Simulation summary

Cd1 Hg1 S4 Zn2 (space group Pm, #6) (at the lattice parameters of CdHgZn2Se4) was studied in SevenNet-l3i5+D3(BJ) (machine-learned potential), where its compression modulus equals 31 GPa. Fe4 Pd1 Pt1 (space group F-43m, #216) (uniaxial [001] strain of +1%) was studied in BEEF-vdW, where its calculated band gap equals 0.00 eV. Within r2SCAN, Co5 Rh3 (space group I-4m2, #119) is found to have a N(E) within ~0.2 eV of EF of 0.828 states/eV per atom, a degree of spin polarisation around EF of -52.12 % and a highest spin moment of any atom of 2.158 μ_B. PSiF7 (space group P-1) was studied in LDA, where its cell volume per atom equals 12.2 Å³/atom.